{"formula": "SrSiN2", "sg": "P21/c, #14", "xc": "PBEsol, at the excited state's structure", "depth of Ce³⁺'s 5d level below the conduction band [eV]": 1.11}
{"formula": "LiYAlPN4", "sg": "I-4, #82", "xc": "r²SCAN+U, at the excited state's structure", "depth of Ce³⁺'s 5d level below the conduction band [eV]": 1.11}
{"formula": "Sr3SiO5", "sg": "P4/ncc", "xc": "r²SCAN+U, at the excited state's structure", "depth of Ce³⁺'s 5d level below the conduction band [eV]": 1.20}
{"formula": "Sr2LaAlO5", "sg": "Ima2, #46", "xc": "r²SCAN+U, at the excited state's structure", "depth of Ce³⁺'s 5d level below the conduction band [eV]": 0.71}
{"formula": "Sr3(BO3)2", "sg": "R-3c", "xc": "r²SCAN+U, at the excited state's structure", "depth of Ce³⁺'s 5d level below the conduction band [eV]": 1.26}
{"formula": "BaGd3YSi3O13", "sg": "P63, #173", "xc": "r²SCAN+U, at the excited state's structure", "depth of Ce³⁺'s 5d level below the conduction band [eV]": 0.72}
{"formula": "BaSrSiO4", "sg": "P212121, #19", "xc": "PBEsol, at the excited state's structure", "depth of Ce³⁺'s 5d level below the conduction band [eV]": 1.20}
{"formula": "C2AS", "sg": "P21, #4", "xc": "r²SCAN+U, at the excited state's structure", "depth of Ce³⁺'s 5d level below the conduction band [eV]": 0.99}
{"formula": "yttrium oxyiodide", "sg": "P4/nmm, #129", "xc": "r²SCAN+U, at the excited state's structure", "depth of Ce³⁺'s 5d level below the conduction band [eV]": 0.54}
{"formula": "SrCaBN2Cl", "sg": "Pnma, #62", "xc": "r²SCAN+U, at the excited state's structure", "depth of Ce³⁺'s 5d level below the conduction band [eV]": 0.99}